First-principles data

Ga2AlSb3 [I-4m2], (100) facet, t_film = 8.8 Å
functional: PET-OMAD-S+D3(BJ) (machine-learned potential)
surface energy: 0.80 J/m²

strontiofluorite (SrF2), (110) facet, t_film = 4.1 Å
functional: PBEsol
surface energy: 0.51 J/m²
measured: SrF2 (fluorite, Fm-3m): surface energy = 0.26 J/m² (controlled cleavage)

low cristobalite (SiO2), (001) facet, t_film = 8.8 Å
functional: PBEsol
surface energy: 2.30 J/m²
measured: SiO2 (amorphous): mean surface energy = 0.27 J/m² (surface enthalpy)

CoNiGeSi [Pmc21], (010) facet, t_film = 17.5 Å
functional: RPBE
remark: doubtful: it includes the strain energy of another functional's geometry
surface energy: 1.71 J/m²